When PbHgSe2 [P-3m1] is calculated with PBEsol, the theoretical band gap is 0.00 eV.